First-principles data

| compound | space group | theory | result |
|---|---|---|---|
| ScCoZn2 | Cmcm, #63 | r2SCAN | Co quadrupolar coupling constant CQ (absolute value) 34.6 MHz; highest ν_NQR(Co) 7.37 MHz; Vzz at the Zn nucleus -3.54 ×10²¹ V/m²; asymmetry parameter of the electric field gradient at Zn 0.19; Zn quadrupolar coupling constant CQ (absolute value) 10.4 MHz; highest ν_NQR(Zn) 3.11 MHz |
| Ba4PdPtCl2 | P2/m, #10 | r2SCAN+rVV10 | average volume of barium atoms by Bader partitioning 29.7 Å3; average volume of palladium atoms by Bader partitioning 39.4 Å3; average volume of platinum atoms by Bader partitioning 40.6 Å3; average volume of chlorine atoms by Bader partitioning 35.8 Å3 |
| low-temperature argyrodite Li6AsS5I | - | r2SCAN + SOC | valence-band spin splitting 0.00 meV; conduction band spin-splitting energy 0.00 meV |
| Ba2LaZrO6 | C2/m, #12 | r2SCAN | Vzz at the Ba nucleus -6.31 ×10²¹ V/m²; asymmetry parameter of the electric field gradient at Ba 0.76; Ba quadrupolar coupling constant CQ (absolute value) 36.0 MHz; highest ν_NQR(Ba) 19.7 MHz; Vzz at the La nucleus -3.31 ×10²¹ V/m²; asymmetry parameter of the electric field gradient at La 0.42 |
| chalcopyrite AgGaSe2 | - | r2SCAN+rVV10 | electron effective mass in the ab plane 0.11 m0; electron effective mass along the c axis 0.10 m0 |
| Ca2GaGe3 | Fmmm | r2SCAN | electronic DOS at the Fermi energy 0.35 per eV per atom |
| Ba2RhSn6 | P-3m1, #164 | r2SCAN | modulus of rigidity 25.3 GPa; elastic modulus 62.4 GPa; Poisson coefficient 0.23; calculated density 7.08 g/cm^3; bulk modulus of elasticity 37.3 GPa; A^U 0.19 |
| (HBr)2(Se2Br2) | P1, #1 | r2SCAN+rVV10 | conduction-band effective mass 0.76 m0 |
| KTlF4 | P31, #144 | r2SCAN | r2SCAN gap without SOC 3.15 eV |
| Ba2Pd4SnBi3 | P-4m2, #115 | r2SCAN+rVV10 | real part of the dielectric function at 633 nm -5.8; imaginary dielectric function ε2(633 nm) 7.6 |
| Rb2CeTe3O12 | R-3m, #166 | r2SCAN | energy separation ΔE to the next valence band 0.00 eV |
| IrICl2 | P-1, #2 | r2SCAN+rVV10 | theoretical min. direct gap (incl. SOC) 1.70 eV |